Formula  Symmetry  Case  Theory  Remark  Result
TiMoN2  P-6  -  r²SCAN  -  computed band gap 0.00 eV
CoSb2Te4  R-3m  2D sheet, 1L  optB88-vdW  doubtful: it includes the strain energy of another functional's geometry  formation energy 0.11 eV per atom
(010)-oriented HfSnO4 surface  Cmmm  slab thickness = 3.4 Å  GGA-PBE  -  work function 6.06 eV
wolframite-type ScTaO4  P2/c  (010) surface, 11.4 Å film  r²SCAN+rVV10  -  electron affinity 2.88 eV